* Al₂ZnAg₄La (R3̄m, rhombohedral): r2SCAN heat of formation -0.2 eV atom⁻¹
* Al₂Bi₂K₂O₇ (P3̄m1, trigonal): r2SCAN heat of formation -2.2 eV atom⁻¹
* SrCu2(BO3)2 (I-42m): r²SCAN+U heat of formation -2.2 eV atom⁻¹
* Ta2MnCo3 (R-3m): r2SCAN heat of formation -0.1 eV atom⁻¹